First-principles data

We ran HSE06 on Th<sub>3</sub>Bi<sub>2</sub>O<sub>8</sub>I<sub>2</sub> (#139) and found that its computed energy band gap is 2.41 eV. When benitoite (TiBaSi<sub>3</sub>O<sub>9</sub>) is calculated with G0W0@r2SCAN, the computed smallest vertical QP gap minus fundamental QP gap (G₀W₀ without e–h interaction) is 0.03 eV. When CoCs<sub>4</sub>O<sub>4</sub> (#82) is calculated with PBE, the computed energy band gap is 0.72 eV. When Au<sub>7</sub>Na<sub>6</sub> (#166) is calculated with r2SCAN, the mean atomic volume is 20.9 Å³ per atom.